First-principles data

| Crystal | Method | Result |
|---|---|---|
| single Mn atom adsorbed on Ta(110) at a biaxial strain of −3% | r2SCAN+rVV10 | distance to the nearest Ta atom (at its lowest site) 2.67 Å; height above the clean surface's outermost atom (at its lowest site) 2.05 Å; Bader charge (at its lowest site) 0.05 e; magnitude of its Hirshfeld spin moment (at its lowest site) 4.24 μB |
| single N adatom on clean TaC(100) | r2SCAN+rVV10 | distance to the nearest Ta atom (at the easiest hop's saddle) 2.00 Å; height above the clean surface's outermost atom (at the easiest hop's saddle) 1.22 Å; Bader charge (at the easiest hop's saddle) -1.09 e; magnitude of its Hirshfeld spin moment (at the easiest hop's saddle) 0.00 μB |